Computed values

## monoclinic HfO2 (space group P21/c), S on O's site, charge +3, spin 1/2, on the O site with 3 Hf at a mean 2.08 Å, about C1 symmetry, nucleus: Hf with 7 O at 2.02 to 2.24 Å and 1 S at 3.23 Å, 3.23 Å from the atom with the most spin
DD-PBE0 on HSE06 geometries results
remark: this charge is never the stable one
∫(ρ↑ − ρ↓) dV over the atom's Voronoi cell: 0.003 electrons

## RuCp adsorbed on Ru(10-11)
rev-vdW-DF2 results
nearest-neighbor distance from adsorbate Ru to surface Ru: 2.48 Å
longest intra-adsorbate Ru-C bond length: 2.29 Å
carbon–carbon bond length in the adsorbate: 1.43 Å

## pair of neutral Al and Ta atoms in vacuum, lowest-lying state found, unrestricted orbitals
scalar-relativistic r2SCAN results
expectation value of S² at a separation of 0.25 Å: 2.04
expectation value of S² at a separation of 0.3 Å: 2.04
expectation value of S² at a separation of 0.35 Å: 2.02
expectation value of S² at a separation of 0.4 Å: 2.02
expectation value of S² at a separation of 0.45 Å: 2.00
expectation value of S² at a separation of 0.5 Å: 6.00

## clean (110) surface of tungsten, reaction [C8H20NSi]* + HfCp(NMe2)3 → NMe2* + [C8H20NSi]Hf(C5H5)(NMe2)2* (HfCp(NMe2)3 = (cyclopentadienyl)tris(dimethylamido)hafnium) at a full inhibitor layer of butyl(dimethylamino)dimethylsilane (bound by SiMe2(nBu)(NMe2) → SiC8H20N* + ½ H2; 2.0 per nm²), at a gas pressure of 10 Pa, in a 1.48 nm² simulation cell
transition-state theory on optB88-vdW//r2SCAN+rVV10 results
remark: not checked against measurements; a structure isn't fully relaxed; from a constrained structure, not a true saddle; with estimated vibrations
log10 of the first-order rate constant for reaction of the adsorbed species, in s⁻¹, at 250 °C: -37.8

## transition state of the gas-phase reaction Hf(CH3O)(MeCp)2(CH3) + HOSiH2OSiH2OH → Hf(OSiH2OSiH2OH)(CH3O)(MeCp)2 + CH4, singlet path; second reactant: a molecular model of a pair of neighbouring silanols; surface modeled: silica
ωB97X-D3(BJ) results
abs(ν_imag): 364 1/cm
length of the additional Hf-H bond between the two reactants: 2.23 Å
Hf-H Mayer bond order (extra bond between the reactants): 0.15
Hirshfeld partial charge summed over the first reactant's atoms: 0.15 e

## gas-phase dissociation SiMe(OMe) → SiMe + OCH3
PBE0-D3(BJ)//ωB97X-D3(BJ) results
remark: not checked against measurements
bond dissociation energy at 0 K: 4.47 eV

## reduced-density amorphous InGaZnO₄ (ρ = 4.75 g cm⁻³), metal with the most spin at an O vacancy (charge +1)
r2SCAN meta-GGA results
remark: not checked against measurements; a learned potential made the glass; this method's Ga and In couplings were 30 to 70% too small in two measured radicals; the isotropic part lacks core polarization; such forms are almost never the stable ones
isotropic ⁶⁹Ga hyperfine coupling (mean over 11 sites where that is Ga): 1501 MHz
isotropic ⁶⁹Ga hyperfine coupling (lowest of 11 sites where that is Ga): 932 MHz
isotropic ⁶⁹Ga hyperfine coupling (highest of 11 sites where that is Ga): 2964 MHz
scatter (1σ) of the isotropic ⁶⁹Ga hyperfine coupling (over 11 sites where that is Ga): 666 MHz

## clean Al(111) surface after uptake of 21.8 F atoms/nm², A = 0.83 nm² per surface cell
r2SCAN+rVV10 results
remark: a rebuilt layer, which a real surface needn't reach
mean Bader charge before the modification, lifted surface Al bonded to 4 F of the added atoms: 0.01 e
mean interatomic distance r(Al–Al) in the intact back bonds before the surface is modified, for a lifted surface Al that goes on to bind 4 added F: 2.820 Å
mean Al–Al back-bond length after modification (intact bonds, lifted surface Al bound to 4 added F): 2.770 Å